Calculated properties

* gas-phase ligand exchange Ni(Me-amd)2 + AlH3 → NiH(Me-amd) + AlH2(Me-amd), Me-amd: N,N'-dimethylacetamidinate: PW6B95-D3(BJ)//ωB97X-D3(BJ) (remark: not checked against measurements; spin-contaminated) enthalpy of the singlet transition state for step 1 of 2 relative to the separated reactants at 298 K -141.7 kJ mol⁻¹
* α-SnO (P4/nmm), interstitial H next to interstitial H, charge +2, C1 symmetry, local vibrational mode: the 3rd highest of 6, a bend or wag of H across its bond to O: r²SCAN (remark: the structure may be metastable in r2SCAN) proportion of the vibrational mode's kinetic energy carried by the defect H with the larger separation from its closest O 0.98, angle between the c axis and the displacement of the defect H atom farther from its nearest O 88 degrees
* monoclinic HfO₂ (No. 14), substitutional N impurity at the O site complexed with a substitutional Sr impurity at the Hf site, charge +2, spin 1/2, on the O site with 3 Hf at a mean 2.08 Å, about C1 symmetry, nucleus: Hf with 7 O at 2.03 to 2.36 Å, 3.24 Å from the atom with the most spin: DD-PBE0 on HSE06 geometries integrated spin magnetization in the atom's Voronoi volume 0.010 electrons
* Ge–O bond cleavage in GeH₂(SiH₃)-OH (a cluster model of SiGe) by F⁻ in aqueous solution, 3 added explicit waters, c(etchant) = 1 mol/L, along the associative path: PBE0-D3(BJ)/SMD//B3LYP-D4 (remark: this method missed its lab check; rough, as its top isn't a saddle) base-10 logarithm of the per-bond Eyring rate in s⁻¹ at 25 °C and an etchant concentration of 1 mol L⁻¹ -2.0